formula & symmetry & system & functional & remark & net moment [μB/atom] \\
\hline
CoAgCu6 & #10 & - & HSE12s & - & 0.3 \\
Ti2NbCrC3 & #8 & keeping the Ti2TaNbC3 lattice & r²SCAN & - & 0.3 \\
BaAg2CuF8 & I-4 & at 10 GPa & vdW-DF-C09 & doubtful: the run may have ended in a false, metastable or unconverged electronic or spin state & 0.0 \\
SrCo3 & #166 & keeping the SrCu3 lattice & r²SCAN & - & 1.1 \\